Simulation summary

Task: estimate the LDA result for a neutral O vacancy (3-fold site) in ScBiRu2O6 (R3) (30-atom cell, from the pure elements) (remark: doubtful: it includes the strain energy of another functional's geometry).
Answer: energy of formation 4.2 eV